First-principles data

Compound	Symmetry	Method	Result
RhPt4Cu7	P-3m1	PBEsol	elastic constant C33 340.0 GPa; elastic constant C44 65.20 GPa; Poisson's ratio (Hill average) 0.328
Y2Sc4Sn3O2	I4/mmm	PBEsol	elastic constant C33 162.6 GPa; elastic constant C44 45.08 GPa; Poisson's ratio (Hill average) 0.246; longitudinal speed of sound in a polycrystal 5.447 km/s; transverse speed of sound in a polycrystal 3.159 km/s; elastic Debye temperature 381.4 K
ZrV2Ga4	I4/mmm	r²SCAN	elastic constant C33 267.0 GPa; elastic constant C44 89.43 GPa; Poisson's ratio (Hill average) 0.227; longitudinal speed of sound in a polycrystal 6.113 km/s; transverse speed of sound in a polycrystal 3.631 km/s; elastic Debye temperature 482.8 K
TaWAu	P4/nmm	PBEsol	elastic constant C33 341.4 GPa; elastic constant C44 81.41 GPa; Poisson's ratio (Hill average) 0.367; longitudinal speed of sound in a polycrystal 4.315 km/s; transverse speed of sound in a polycrystal 1.980 km/s; elastic Debye temperature 260.3 K
Zr4CSb2As	P-3m1	PBEsol	elastic constant C33 205.6 GPa; elastic constant C44 117.1 GPa; Poisson's ratio (Hill average) 0.336; longitudinal speed of sound in a polycrystal 5.146 km/s; transverse speed of sound in a polycrystal 2.556 km/s; elastic Debye temperature 317.4 K
Sc2ZrN2	R-3m	PBEsol	elastic constant C33 253.8 GPa; elastic constant C44 10.50 GPa; Poisson's ratio (Hill average) 0.345
La3Pt2In3	P-62m	PBEsol	elastic constant C33 98.56 GPa; elastic constant C44 42.89 GPa; Poisson's ratio (Hill average) 0.338; longitudinal speed of sound in a polycrystal 3.491 km/s; transverse speed of sound in a polycrystal 1.727 km/s; elastic Debye temperature 196.2 K
Cs2SnCl4I2	I4/mmm	PBEsol	elastic constant C33 12.00 GPa; elastic constant C44 6.44 GPa; highest zone-centre vibration of the computed cell 274.4 cm⁻¹; Poisson's ratio (Hill average) 0.294; longitudinal speed of sound in a polycrystal 2.108 km/s; transverse speed of sound in a polycrystal 1.138 km/s
La2RuCo3	P63/mmc	PBEsol	elastic constant C33 206.8 GPa; elastic constant C44 25.86 GPa; Poisson's ratio (Hill average) 0.382; longitudinal speed of sound in a polycrystal 4.270 km/s; transverse speed of sound in a polycrystal 1.865 km/s; elastic Debye temperature 248.8 K
Sc2HfP2	P4/mbm	PBEsol	elastic constant C33 194.8 GPa; elastic constant C44 84.32 GPa; Poisson's ratio (Hill average) 0.214; longitudinal speed of sound in a polycrystal 5.940 km/s; transverse speed of sound in a polycrystal 3.581 km/s; elastic Debye temperature 456.8 K
Sc4FeCo3	I4/mmm	PBEsol	elastic constant C33 245.7 GPa; elastic constant C44 56.26 GPa; Poisson's ratio (Hill average) 0.287; longitudinal speed of sound in a polycrystal 6.095 km/s; transverse speed of sound in a polycrystal 3.331 km/s; elastic Debye temperature 454.1 K
TiTa2Ge2	P4/mbm	PBEsol	elastic constant C33 301.7 GPa; elastic constant C44 136.7 GPa; Poisson's ratio (Hill average) 0.256; longitudinal speed of sound in a polycrystal 5.404 km/s; transverse speed of sound in a polycrystal 3.096 km/s; elastic Debye temperature 406.5 K